Simulation summary

B3LYP-D4/C-PCM with 12 explicit outer waters run on dication [MnCl(H2O)5]²⁺ in water, six-coordinate octahedral, quintet spin state finished: av. Mn–Cl bond distance = 2.266 Å, mean Mn–O(water) bond distance = 2.083 Å, hydrogen-bond number N_HB (donor: solute, acceptor: outer waters) = 9, total number of HBs accepted from the outer solvating waters = 2